compound; system; functional; remark; log10 of the forward rate constant in s⁻¹ at 200 °C; log10 of the forward rate constant in s⁻¹ at 300 °C; log10 of the forward rate constant in s⁻¹ at 400 °C
*Rh(CH2CHCH2)3 → *Rh(CH2CHCH2)2(CH2CHCH) + *H on NH*-precovered Rh(111), 3.8 NH* nm⁻²; 1.57 nm² surface supercell; harmonic transition-state theory on r2SCAN+rVV10//rev-vdW-DF2; "the same calculation in rev-vdW-DF2 missed its lab check on clean surfaces' barriers; the slab's lower magnetic state isn't used; may be too fast, as any rise to the separated fragments isn't counted"; 3.6; 5.4; 6.6